DFT results

crystal & symmetry & method & elastic stiffness c44 [GPa] & Voigt-Reuss-Hill Poisson ratio ν$_{VRH}$ & polycrystalline longitudinal sound velocity [km s⁻¹] & polycrystalline transverse sound velocity [km s⁻¹] & elastic Debye temperature θ$_{D}$ [K] \\
\hline
Ti$_{3}$Rh$_{2}$Ag & P4/mmm, No. 123 & MACE-MPA-0 (machine-learned potential) & 62.97 & 0.386 & 5.001 & 2.155 & 289.1 \\